Calculated properties

monoclinic zirconium palladium platinum arsenide (Zr$_{3}$PdPt$_{3}$As$_{4}$) in Cm / DFT-HSE06 / average distance from Pt to its 7 nearest neighbors 2.626 Å / average distance from Pd to its 7 nearest neighbors 2.632 Å